{"compound": "hydroxyl-covered anatase TiO2(001) with a terminal OH density of 4.7 × 10¹⁴ cm⁻²", "system": "surface O atom (bonded to 2 Ti, and to Si of the adsorbate; 0.7 Å below the adsorbate-free surface's top heavy atom) beside intact adsorbed SiCl4, coverage 0.78 per nm²", "method": "PBEsol ΔSCF on r2SCAN+rVV10 geometries", "remark": "its lab check passed, but had no case like this; the real surface's full reconstruction is left out", "core-level O 1s binding energy (from the vacuum level of the adsorbate-free surface, calibrated to one measured line) [eV]": 536.83, "core-level O 1s binding-energy shift (relative to the substrate's own line) [eV]": 1.14}
{"compound": "SiO2(101) (α-cristobalite, single SiOH: 4.9 nm⁻²)", "system": "O atom (in C9H17N2O3Ti; bonded to 2 O) of the adsorbed product of the step O-Ti(C5H5)(NMe2)2* + O3 → O-Ti(NMe2)2(C5H5O3)* (earlier: TiCp(NMe2)3 binds at O-H and loses NMe2 as HNMe2), coverage 0.61 per nm²", "method": "HSE06 ΔSCF on r2SCAN+rVV10 geometries", "remark": "its lab check passed, but had no case like this; the product may have lower forms; less sure, as electrons probably drifted into a level that the hole pulls down", "core-level O 1s binding energy (from the vacuum level of the adsorbate-free surface, calibrated to one measured line) [eV]": 540.58, "core-level O 1s binding-energy shift (relative to the substrate's own line) [eV]": 2.63}
{"compound": "hydroxylated (0001) surface of α-Al2O3 with a bridging OH density of 15.3 nm⁻²", "system": "surface O atom (bonded to H and 2 Al, and to Al of the adsorbate; 0.1 Å above the adsorbate-free surface's top heavy atom) beside the adsorbed product of the step (O)2AlMe* + H2O → (O)2Al(OH)* + CH4 (earlier: AlMe3 monomer binds at O-H and loses Me as CH4, then the grafted group loses Me as CH4 to another O-H), coverage 0.73 per nm²", "method": "PBEsol ΔSCF on r2SCAN+rVV10 geometries", "remark": "its lab check passed, but had no case like this; the product may have lower forms", "core-level O 1s binding energy (from the vacuum level of the adsorbate-free surface, calibrated to one measured line) [eV]": 537.25, "core-level O 1s binding-energy shift (relative to the substrate's own line) [eV]": 2.91}
{"compound": "bare monoclinic HfO2(-111)", "system": "surface O atom (bonded to 3 Hf, and to S of the adsorbate; 0.2 Å below the adsorbate-free surface's top heavy atom) beside reacted SF4 (split into F3S (on Hf and O) and F (on Hf)), coverage 0.76 per nm²", "method": "PBEsol ΔSCF on r2SCAN+rVV10 geometries", "remark": "its lab check passed, but had no case like this; other products may be lower", "core-level O 1s binding energy (from the vacuum level of the adsorbate-free surface, calibrated to one measured line) [eV]": 538.60, "core-level O 1s binding-energy shift (relative to the substrate's own line) [eV]": 2.95}
{"compound": "hydroxylated (-111) face of monoclinic-phase ZrO2 bearing 4.5 bridging OH groups per square nanometer", "system": "surface O atom (bonded to 2 Zr, and to Zr of the adsorbate; 0.4 Å below the adsorbate-free surface's top heavy atom) beside the adsorbed product of the step (O)2Zr(NEtMe)2* + H2O → (O)2Zr(NEtMe)(OH)* + HNEtMe (earlier: Zr(NEtMe)4 binds at O-H and loses NEtMe as HNEtMe, then the grafted group loses NEtMe as HNEtMe to another O-H), coverage 0.75 per nm²", "method": "HSE06 ΔSCF on r2SCAN+rVV10 geometries", "remark": "its lab check passed, but had no case like this; the product may have lower forms", "core-level O 1s binding energy (from the vacuum level of the adsorbate-free surface, calibrated to one measured line) [eV]": 534.24, "core-level O 1s binding-energy shift (relative to the substrate's own line) [eV]": -0.39}
{"compound": "clean h-La2O3(0001) surface", "system": "surface O atom (bonded to 3 La, and to C of the adsorbate; 0.4 Å above the adsorbate-free surface's top heavy atom) beside intact adsorbed acetylacetone (enol), coverage 0.83 per nm²", "method": "HSE06 ΔSCF on r2SCAN+rVV10 geometries", "remark": "its lab check passed, but had no case like this; at best metastable, as a reacted form is lower; a little less sure, as it converged slowly", "core-level O 1s binding energy (from the vacuum level of the adsorbate-free surface, calibrated to one measured line) [eV]": 535.21}
{"compound": "bare r-SnO2(110) (rutile phase)", "system": "surface O atom (bonded to 2 Sn, and to Hf of the adsorbate; 0.1 Å above the adsorbate-free surface's top heavy atom) beside reacted HfCp(NMe2)3 (split into C9H17HfN2 (on O) and C2H6N (on Sn)), coverage 0.78 per nm²", "method": "r2SCAN ΔSCF on r2SCAN+rVV10 geometries", "remark": "its lab check passed, but had no case like this; other products may be lower", "core-level O 1s binding energy (from the vacuum level of the adsorbate-free surface, calibrated to one measured line) [eV]": 536.74, "core-level O 1s binding-energy shift (relative to the substrate's own line) [eV]": -0.20, "initial-state part of the O 1s shift (relative to the substrate's own line) [eV]": -0.07, "final-state (screening) part of the O 1s shift (relative to the substrate's own line) [eV]": -0.13}